Task: estimate the hybrid DFT (HSE06) result for HfCu3S4 (P-43m).
Answer: computed band-gap energy 0.00 eV

Q: What does hybrid DFT (HSE06) give for TaNb2S2Se4 (P3m1, no. 156) (in the TaPt2S2Se4 lattice)?
A: The computed band-gap energy is 0.00 eV.

Task: estimate the evGW0@PBEsol result for CaNbVO6 (Cm).
Answer: computed band-gap energy 5.21 eV

Q: What does GW (G0W0 from HSE06) give for TiSiO4 (I41/amd)?
A: The computed band-gap energy is 4.95 eV.

Task: estimate the PBEsol0 result for Sc2AlN3 (Immm, no. 71).
Answer: computed band-gap energy 2.11 eV

Q: What does hybrid DFT (HSE06) give for KTlO2 (R3m)?
A: The computed band-gap energy is 2.13 eV.

Task: estimate the DFT (r2SCAN) result for La2InCu (Fm-3m, no. 225).
Answer: computed band-gap energy 0.00 eV

Task: estimate the rVV10 result for ReMoS3Te (P3m1, no. 156) (pressure: 1.5 GPa).
Answer: computed band-gap energy 0.00 eV

Task: estimate the rev-vdW-DF2 result for ZnCdHg2SeTe3 (Pmm2).
Answer: computed band-gap energy 0.00 eV

Q: What does LMBJ give for HfGeO4 (I41/a, no. 88) (under biaxial strain of -1.2% in the (001) plane)?
A: The computed band-gap energy is 6.54 eV.

Task: estimate the hybrid DFT (HSE06) result for Ti2NiPtGe2 (P-4m2).
Answer: computed band-gap energy 0.62 eV

Q: What does hybrid DFT (HSE06) give for zinc-blende GaN (F-43m, no. 216)?
A: The computed band-gap energy is 3.00 eV.
Measurements on it find a band gap of 3.3 eV (zincblende, 0 K).

Q: What does LAK give for TiPtNiZn (I-4m2, no. 119) (uniaxially strained by -1.5% along [100])?
A: The computed band-gap energy is 0.00 eV.

Q: What does hybrid DFT (HSE06) give for Sr3PbS4 (Pmmm, no. 47) (in the Sr3PbSe4 lattice)?
A: The computed band-gap energy is 2.93 eV.

Q: What does DFT-PBEsol give for ordered GeS1.5Te0.5 (P3m1, no. 156)?
A: The computed band-gap energy is 0.00 eV.

Q: What does r2SCAN+D3(BJ)-ATM+SOC give for Sn3Se4Te2 (P3m1) (at 2 GPa)?
A: The computed band-gap energy is 0.00 eV.